Computed values

| Formula | Case | Method | Remark | Result |
|---|---|---|---|---|
| interstitial O2 in a-InGaZnO with In:Ga:Zn = 5:1:3 | - | DFT-HSE06 | a learned potential made the glass; not checked against measurements, and a related check on crystals missed; the sites that gave a value needn't be typical | site-to-site standard deviation of the 0/-2 thermodynamic transition level (sites beside voids) 0.34 eV |
| [GaCl5]²⁻ in aqueous solution | TBPY-5 geometry, singlet spin state | ωB97M-V/SMD//B3LYP-D4 with no outer waters | - | IAO-derived charge on the gallium atom 0.67 e; IAO atomic charge averaged over the Cl ligands -0.53 e |